First-principles data

With HSE06, we obtain for NiZr2Se4 [No. 12] a calculated electronic band gap of 0.00 eV. With r2SCAN, we obtain for BaRh2Ge2 [Fddd] a ρλ product along the least favorable axis of 34.0 ×10⁻¹⁶ Ω m².